Crystal, System, Functional, Remark, Result
the reaction CHCHCH* → C2H2* + CH* on Si-terminated TaSi2(10-12), -, RPBE//rev-vdW-DF2, the surface itself rearranges, activation barrier relative to the adsorbed reactant 1.09 eV
"Si2Cl6* → SiCl2SiCl3* + Cl* on O-precovered, Si-terminated tetragonal MoSi2(112) (9.7 O/nm²)", supercell area of 1.24 nm², optB88-vdW//rev-vdW-DF2, "the same calculation in rev-vdW-DF2 missed its lab check on clean surfaces' barriers; the surface itself rearranges; the layer rearranges into a lower form than its reference; the layer has a lower arrangement that the search missed; counts from the reactant's rearranged layer; the search may have missed a lower arrangement of the layer; may include a further rebuilding of the surface; the barrier may be too low, as DFT didn't follow the whole path", activation barrier relative to the adsorbed reactant 1.00 eV; E_TS − E(separately adsorbed products) 2.24 eV
the reaction Al(Me-amd)Cl* → AlCl* + Me-amd* on Al/Rh-terminated RhAl(110), "Me-amd: N,N'-dimethylacetamidinate", optB88-vdW//rev-vdW-DF2, the same calculation in rev-vdW-DF2 missed its lab check, activation barrier relative to the adsorbed reactant 0.37 eV
reaction SiC* → C* + Si* on Si-terminated NiSi2(111), -, RPBE//rev-vdW-DF2, the surface itself rearranges, activation barrier relative to the adsorbed reactant 0.99 eV
decomposition of adsorbed Ru(CO)2 to adsorbed Ru(CO) and CO over the ruthenium (0001) surface with 7.9 preadsorbed CO per square nanometer, supercell area of 1.02 nm², optB88-vdW//rev-vdW-DF2, "the same calculation in rev-vdW-DF2 missed its lab check on clean surfaces' barriers; an adsorbed state may be short-lived; the barrier may be too high, as the path starts above the reactants' lowest state", activation barrier relative to the adsorbed reactant 0.99 eV; E_TS − E(separately adsorbed products) 0.66 eV
reaction AlH(N(CH3)3)* → AlH* + N(CH3)3* on Al-terminated θ-CuAl2(001), -, RPBE//rev-vdW-DF2, -, activation barrier relative to the adsorbed reactant 0.54 eV
loss of one H from AlH2(N(CH3)3)* to form AlH(N(CH3)3)* and H* on iridium (111), -, rev-vdW-DF2, this method missed its lab check, activation barrier relative to the adsorbed reactant 0.13 eV
the reaction AlH3Cl* → AlH3* + Cl* on Mo(110), -, r2SCAN+rVV10//rev-vdW-DF2, the same calculation in rev-vdW-DF2 missed its lab check; a bond is so stretched that an adsorbate may be little more than its pieces, activation barrier relative to the adsorbed reactant 0.33 eV
"splitting of surface-bound CHNH into surface-bound CNH and one hydrogen adatom on the silicon/titanium-terminated (131) face of C54 TiSi2 (a-axis shortest, c-axis longest)", -, optB88-vdW//rev-vdW-DF2, the same calculation in rev-vdW-DF2 missed its lab check, activation barrier relative to the adsorbed reactant 0.86 eV
NH2N(ads) → NHN(ads) + H(ads) on the Cu(111) surface, -, RPBE//rev-vdW-DF2, -, activation barrier relative to the adsorbed reactant 1.40 eV
the reaction N(CH3)3* → CH3N(CH2)CH3* + H* on Al-terminated RuAl(100), -, RPBE//rev-vdW-DF2, -, "activation barrier relative to the adsorbed reactant 1.52 eV; E_a,app (from the gas-phase reactant) 1.35 eV"
the reaction CH2C(O)CHC(CH2)O* → CH2C(O)CHC(CH)O* + H* on Rh(111), -, RPBE//rev-vdW-DF2, -, activation barrier relative to the adsorbed reactant 0.99 eV